zinc-blende ZnSe, Se-on-Zn antisite defect (SeZn), charge 0, atom: Se with 3 Zn at 2.37 to 2.38 Å, 3.3 Å from the defect
functional: HSE06 ΔSCF on r2SCAN geometries
remark: such values missed their lab check, which had only other elements
Se 3d core-level binding energy shift from the defect-free crystal: -0.85 eV

zinc-blende gallium arsenide [F4̄3m, No. 216], N–Se complex (NAs–SeAs), charge +1, atom: Se with 4 Ga at 2.54 to 2.65 Å, part of the defect
functional: HSE06 ΔSCF on r2SCAN geometries
remark: such values missed their lab check, which had only other elements; one k-point can split like atoms by about 0.3 eV
Se 3d BE shift referenced to the selenium-on-arsenic defect with charge +1: -0.10 eV